Calculated properties

Compound; Space group; System; Theory; Remark; Result
HfSi2N4; Pm; -; LDA; -; "volumetric mass density 5.761 g/cm3; average nearest-neighbor distance ⟨dNN⟩ 1.766 Å; a-axis lattice constant 7.732 Å; b 3.039 Å; length of lattice vector c 7.832 Å; cell angle beta (conventional cell) 114.4 deg"
BiSb₃Se₆; -; Ti_Sb center (site 1 of 3) in a sheet, 1 in 6; PBEsol; doubtful: the moment doesn't fit the electron count, so bands are partly filled on this k-mesh; "M_tot per cell 0.778 μB; max. atomic spin moment ms 0.451 μB"